Simulation summary

- monoclinic hafnium(IV) oxide [P2<sub>1</sub>/c], complex of Cu in an interstitial position and a substitutional La impurity at the Hf site, charge +1, spin 1/2, about C1 symmetry, nucleus: O with 1 Cu at 1.91 Å, 2 Hf at 2.14 to 2.15 Å and 1 La at 2.42 Å, 1.91 Å from the atom with the most spin: HSE06 (remark: the sign means little, as η is near 1) quadrupole coupling eQVzz/h of ¹⁷O 4.30 MHz, field-gradient asymmetry η 0.93